tetragonal (P42/nmc) ZrO2 with Ga on 6.25% of the cation sites and compensating vacancies on 1.56% of the O sites, clamped to the polar phase's (001) plane at -3% biaxial strain, in its own lowest orientation, one quasi-random Zr30Ga2O63 cell
functional: r2SCAN+rVV10
remark: this method missed its lab check
energy relative to the polar Pca21 film: -40.7 meV per formula unit

CH₃CH₂O on the Rh(111) surface at a hexafluoroacetylacetonate precoverage of 1.3 nm⁻², 1.57 nm² cell, hfac: hexafluoroacetylacetonate
functional: RPBE//rev-vdW-DF2
remark: the same calculation in rev-vdW-DF2 missed its lab check on clean surfaces; the clean surface's cell may differ in width
change in adsorption energy from the clean surface (positive if weaker): -0.14 eV

RhF₆* ⟶ RhF₅* + F* on a 7.6 nm⁻² I-precovered, Si-terminated RhSi(011) surface (MnP type, b < a < c), 1.58 nm² cell
functional: r2SCAN+rVV10//rev-vdW-DF2
remark: the same calculation in rev-vdW-DF2 missed its lab check on clean surfaces' barriers; the layer rearranges into a higher form than its reference, and a lower one may exist; any barrier to entering the layer is left out
energy of the transition state relative to the gas-phase reactant: -4.47 eV

amorphous phase of In-Ga-Zn-O with 5:1:3 cation stoichiometry, O atom (bonded to 2 In and 2 Zn; 2.84 Å from the defect) at an O vacancy with one H 2.5 Å away (charge -1; as H on metal; the missing O was bonded to 3 In and 1 Zn; the metals nearest to the vacant site are In at 1.6 Å, In at 1.8 Å, Zn at 2.7 Å, In at 2.7 Å and In at 3.3 Å)
functional: HSE06 on r2SCAN geometries
remark: such values missed their lab check; a learned potential made the glass; metals trap two of the electrons, and in HSE06 such forms are almost never as stable as charge +1
quadrupole coupling C_Q of ¹⁷O: 2.45 MHz

a single W adatom on TiN(111), with a full layer of NH in the places of the next N
functional: r2SCAN+rVV10
remark: this method missed its lab check on metal adatoms; an idealized termination; one such structure, met by chance
adsorption energy from the free atom, once it has entered or rearranged the surface: -6.956 eV

amorphous In-Ga-Zn oxide (In:Ga:Zn = 1:3:6), O atom (neighbours Ga at 1.89 Å (which has 4 O), Zn at 1.93 Å (4 O), In at 2.07 Å (6 O)), defect-free, quenched sample 5
functional: r2SCAN ΔSCF
remark: not checked against measurements; a learned potential made the glass
core-level O 1s binding-energy shift (relative to its element's mean in the defect-free film): 0.12 eV

monoclinic zirconia, N replacing O adjacent to F replacing O, charge -1, spin 1/2, on the O site with 4 Zr at a mean 2.21 Å and the O site with 3 Zr at a mean 2.09 Å, about C1 symmetry, nucleus: Zr with 7 O at 2.05 to 2.30 Å, 3.3 Å from the atom with the most spin
functional: HSE06
remark: hardly checked against measurements for such a metal; much of the isotropic part may be the PAW potential's error; the isotropic part is numerically unsure by about 3 MHz; the orbital term is left out, and may be large; the isotropic part lacks core polarization
principal ⁹¹Zr hyperfine value (smallest in size): 9.48 MHz
principal ⁹¹Zr hyperfine value (middle in size): 13.6 MHz
principal ⁹¹Zr hyperfine value (largest in size): 16.5 MHz

Si2N2O in Cmc21, F on O's site, net spin 1 μB at charge 0 and 0 μB at charge -1, in a metastable form at charge 0
functional: HISS
remark: one charge is never the lowest (negative U); it has rearranged away from the named sites; this method missed its lab check
transition level above valence band (0/-1): 3.72 eV
transition level below conduction band (0/-1): 3.71 eV

Ti2AlN in P63/mmc, Mn on Al's site
functional: optB86b-vdW on r2SCAN geometries
magnetic moment of Mn: 3.05 μB

InP (indium phosphide), H in an interstitial position adjacent to B replacing In, charge -1, C3v symmetry, local vibrational mode: the 4th highest of 7 found about its light atoms
functional: r2SCAN
remark: the defect has a further local mode, which wasn't calculated
isotope shift of the harmonic wavenumber (D in place of the defect's H): -10.3 cm-1
harmonic H/D wavenumber ratio (D in place of the defect's H): 1.026
isotope shift of the harmonic wavenumber (¹⁰B in place of ¹¹B at the defect's B): 13.4 cm-1

low-k organosilicate glass (SiCOH) with a 1:3 CH3:Si ratio (Si₃₀C₁₀O₅₅H₃₀ supercell), reaction Si-CH3 + CH3OH → Si-OCH3 + CH4 of one molecule with one Si-CH3 bond, at one 1.83 Å bond picked as typical, with the attacked Si bonded to O at 1.61, O at 1.63, O at 1.65 and C at 1.83 Å, and the leaving C to 3 H and 1 Si at angles of 110°, 111° and 112° to the bond
functional: rev-vdW-DF2 on r2SCAN+rVV10 geometries
remark: not checked against measurements; the glass is a bond-switching model
energy of the molecule beside the bond before it reacts (relative to the free gas and the empty glass): -0.46 eV

α-cristobalite SiO₂(101) with a single-silanol density of 4.9 nm⁻², band of the rock of NH2 bonded to Hf (mixed with the Hf-N stretch of NH2 bonded to Hf; 2 modes per cell) at the reacting site after the step O-HfBr3* + NH3 → O-HfBr2(NH2)* + HBr (earlier: HfBr4 binds at O-H and loses Br as HBr), 1.6 nm² cell
functional: PBEsol
remark: such values missed their lab check in r2SCAN+rVV10; another conformer than in r2SCAN+rVV10; the product may have lower forms; less sure, as it couples to atoms that were held
harmonic wavenumber (intensity-weighted mean): 588 cm-1

HfN (hafnium nitride) in Fm-3m, Ga replacing N
functional: optB86b-vdW on r2SCAN geometries
remark: not checked against measurements
solution energy (against bulk Ga and N2): 6.88 eV

gaseous AsF3, name: arsenic trifluoride
functional: G0W0@ωB97X-D3(BJ)//ωB97X-D3(BJ)
binding energy of occupied level 1 (counted from the highest, with levels of like energy grouped): 12.9 eV
binding energy of occupied level 2 (counted from the highest, with levels of like energy grouped): 15.4 eV
binding energy of occupied level 3 (counted from the highest, with levels of like energy grouped): 16.3 eV
binding energy of occupied level 4 (counted from the highest, with levels of like energy grouped): 17.3 eV
binding energy of occupied level 5 (counted from the highest, with levels of like energy grouped): 18.0 eV

TaN (tantalum nitride) in P-62m, (10-10) facet, ε-phase structure, 18.0 Å slab, with a stepped cut in a cell of 2.91 × 10.40 Å
functional: r2SCAN
remark: r2SCAN probably overstates the clean faces' magnetism; may depend on the slab's thickness
work function (the lower of its 2 distinct values): 4.1 eV
work function (the higher of its 2 distinct values): 4.4 eV

rutile germanium dioxide in P4₂/mnm, Ru replacing Ge, net spin 3 μB at charge +1 and 2 μB at charge 0
functional: HSE06
mass-weighted displacement ΔQ between the charge states (+1/0): 0.97 amu^½ Å
largest displacement of an atom between the charge states (+1/0): 0.05 Å